1. aqueous half-reaction [GeF(OH)3(H2O)] + 2 H⁺ + 2 e⁻ ⇌ [GeF(OH)(H2O)2] + H2O: LC-ωPBE-D3(BJ)/SMD//B3LYP-D4 with no outer waters (remark: the same calculation in ωB97M-V/SMD missed its lab check; the method's mean absolute error on like measurements is 0.44 V) E°_red (vs. SHE) -0.33 V
2. aqueous redox couple [VOF$_{3}$(H$_{2}$O)]⁻/[VF$_{3}$(OH)(H$_{2}$O)$_{2}$]⁻, written as [VOF$_{3}$(H$_{2}$O)]⁻ + H$_{2}$O + H⁺ + e⁻ ⇌ [VF$_{3}$(OH)(H$_{2}$O)$_{2}$]⁻: LC-ωPBE-D3(BJ)/SMD//B3LYP-D4 with no outer waters (remark: the same calculation in ωB97M-V/SMD missed its lab check; the method's mean absolute error on like measurements is 0.44 V) E°_red (vs. SHE) 0.15 V
3. the aqueous half-reaction [WOF3(OH)(H2O)] + H⁺ + e⁻ ⇌ [WOF3(H2O)2]: PBE0-D3(BJ)/SMD//B3LYP-D4 with no outer waters (remark: the same calculation in ωB97M-V/SMD missed its lab check; the method's mean absolute error on like measurements is 0.38 V) E°_red (vs. SHE) -0.36 V
4. aqueous half-reaction [VOF(H2O)4]⁺ + e⁻ ⇌ [VF(OH)2(H2O)3]: ωB97M-V/C-PCM//B3LYP-D4 with no outer waters and a literature proton hydration energy (remark: the same calculation in ωB97M-V/SMD missed its lab check) E°_red (vs. SHE) 0.45 V